K3H2F in Immm, No. 71 / r²SCAN+D3(BJ) / lowest q = 0 optical phonon frequency ν_opt (minus sign if imaginary): 100.1 cm-1 / mean clamped-ion dielectric constant: 2.365 / orientationally averaged refractive index in the long-wavelength limit: 1.538
Ni6Ga4AlSi (nickel gallium aluminum silicide) in I4/mmm, No. 139 / PBEsol / formation energy: -0.48 eV atom⁻¹
Ti3S2Se4 in P3m1, No. 156 / r²SCAN+D3(BJ) / lowest q = 0 optical phonon frequency ν_opt (minus sign if imaginary): 26.43 cm-1
HfGe2 in Cmcm, -1.5% biaxial strain in the (010) plane / MACE-MPA-0 (machine-learned potential) / lowest q = 0 optical phonon frequency ν_opt (minus sign if imaginary): 76.02 cm-1
AuAl3As2Se2 in P-4m2, No. 115 / LC-ωPBE / calculated E_gap: 6.31 eV
Ba2LuPO6 in Fm-3m / r²SCAN (remark: doubtful) / harmonic mean of the directional hole effective masses: 1.866 mₑ
Ti3Si2 in P4/mbm / PBEsol / formation energy: -0.84 eV atom⁻¹
orthorhombic-II ZrO2 / DD-RSH-CAM+SOC / calculated E_gap: 5.21 eV; vs experiment: ZrO2 (phase not stated): band gap = 5.8 eV (indirect)